compound; space group; theory; lowest optical phonon at the zone centre (negative if imaginary) [cm⁻¹]
KBr2Cl; P4/mmm; PET-MAD-S 1.6 (machine-learned potential); -28.92